Relaxed structures from a DFT study of Si on Hf's site next to Y on Hf's site in HfO2 (P21/c)

They can include metastable forms, forms that only their symmetry keeps from distorting, and reference structures, such as a clean host or a free molecule. Many lattices were held, and may come from another functional. Learned potentials proposed many of the starting structures, and made any amorphous part.

A supercell with the defect (46 Hf, 96 O, 1 Si and 1 Y atoms, net moment 1 μB), relaxed in HSE06:
144
Lattice="-4.2489 10.3633 -5.2169 4.2489 10.3633 5.2169 11.0918 -5.1816 -5.2374" pbc="T T T"
Hf 7.737 5.379 -8.915
O 6.161 6.514 -7.955
O 6.636 3.847 -7.719
O 6.659 9.02 -7.726
O 8.484 0.871 -7.052
O 3.373 6.076 -7.053
O 8.454 6.039 -7.029
O 8.495 11.203 -7.03
Hf 5.085 4.977 -6.752
Hf 5.087 10.146 -6.758
Hf 7.305 2.377 -6.314
Hf 2.196 7.562 -6.315
Hf 7.295 7.55 -6.305
O 9.024 -1.708 -6.029
O 3.9 3.488 -6.018
O 9.021 3.452 -6.022
O -1.23 8.644 -6.025
O 9.033 8.637 -6.014
O 3.891 8.666 -6.018
O 10.855 -3.943 -5.354
O 5.743 1.258 -5.354
O 0.634 11.629 -5.386
O 5.74 11.624 -5.358
O 10.843 1.235 -5.337
O 5.722 6.449 -5.338
O 10.7 6.372 -5.276
O 0.628 6.46 -5.348
O 10.858 11.535 -5.333
O 6.216 3.93 -5.109
O 1.067 9.121 -5.138
O 6.202 9.117 -5.13
O 8.052 1.711 -4.432
O 2.924 6.908 -4.422
O 8.01 6.925 -4.402
O -2.177 12.069 -4.418
O 2.94 12.071 -4.43
O 8.048 12.088 -4.445
Hf 9.768 -2.382 -4.154
Hf 9.764 7.929 -4.168
Hf 4.66 13.177 -4.157
Hf 4.652 2.808 -4.142
Hf 9.762 2.809 -4.145
Hf -0.48 7.988 -4.131
Hf 4.624 8.031 -4.125
Hf -0.462 13.161 -4.141
Hf 9.756 13.165 -4.148
Hf 11.962 5.438 -3.779
Hf 1.696 10.582 -3.782
Hf 6.874 0.214 -3.716
Hf 11.995 0.203 -3.696
Hf 1.758 5.407 -3.695
Hf 6.853 5.407 -3.692
Hf 6.875 10.577 -3.707
Hf 12.004 10.567 -3.692
Hf 6.875 15.758 -3.712
O 8.588 -0.89 -3.419
O 3.465 4.304 -3.412
O 8.575 4.311 -3.422
O -1.674 9.45 -3.392
O 3.371 9.519 -3.439
O 8.608 9.507 -3.444
O 3.493 14.68 -3.419
O 8.586 14.665 -3.423
O 0.01 11.516 -2.897
O 5.35 11.772 -2.754
O 5.314 1.331 -2.749
O 10.435 1.329 -2.739
O 0.179 6.501 -2.734
O 5.277 6.519 -2.726
O 10.415 6.517 -2.71
O 10.43 11.702 -2.74
O 5.301 16.885 -2.737
O 5.784 -1.338 -2.522
O 0.673 3.835 -2.496
O 5.773 3.851 -2.487
O 10.901 3.859 -2.528
O 0.674 9.015 -2.5
O 5.8 9.017 -2.55
O 10.909 9.025 -2.55
O 5.799 14.249 -2.496
O 0.723 13.992 -2.328
O 12.761 6.12 -1.923
O 2.492 0.868 -1.824
O 7.622 0.878 -1.834
O 2.48 6.026 -1.804
O 7.601 6.057 -1.814
O 7.619 11.24 -1.822
O 1.845 11.675 -1.831
O 2.51 16.423 -1.822
Hf 4.202 -0.227 -1.561
Hf 9.329 10.147 -1.563
Hf 4.239 15.368 -1.55
Hf -0.886 4.963 -1.518
Hf 4.207 4.97 -1.522
Hf 9.329 4.972 -1.548
Hf -0.886 10.149 -1.48
Y 4.172 10.211 -1.495
Hf -0.871 15.275 -1.522
Hf 1.324 2.366 -1.079
Hf 6.455 2.375 -1.104
Hf 11.561 2.364 -1.114
Hf 1.313 7.547 -1.077
Hf 6.417 7.578 -1.108
Hf 11.558 7.56 -1.11
Hf 6.455 12.753 -1.098
Hf 1.312 17.907 -1.078
Si 1.494 13.113 -0.908
O 3.046 3.451 -0.796
O 8.156 3.468 -0.818
O 13.269 3.466 -0.842
O 2.991 8.579 -0.763
O 8.155 8.645 -0.824
O 2.983 13.867 -0.826
O 4.873 6.439 -0.118
O 9.992 6.44 -0.125
O 4.902 11.722 -0.055
O 0.255 3.909 0.122
O 10.472 3.927 0.09
O 0.248 9.082 0.115
O 10.471 9.106 0.078
O 0.402 14.155 0.054
O 5.295 14.317 0.1
O 0.227 19.438 0.123
O 5.346 3.928 0.152
O 5.377 9.086 0.152
O 1.993 12.192 0.589
O 12.316 6.873 0.749
O 2.058 6.876 0.834
O 7.192 6.888 0.781
O 7.211 12.067 0.782
O 2.071 17.244 0.791
Hf 3.768 7.98 1.073
Hf 8.902 7.99 1.051
Hf 3.804 13.17 1.092
Hf 6.043 5.413 1.511
Hf 6.005 10.582 1.51
O 2.622 9.554 1.748
O 2.674 4.306 1.817
O 7.719 9.484 1.791
O 2.616 14.663 1.815
O 4.456 6.458 2.498
O 4.425 11.7 2.492
O 4.889 9.011 2.732
Hf 3.339 10.152 3.667
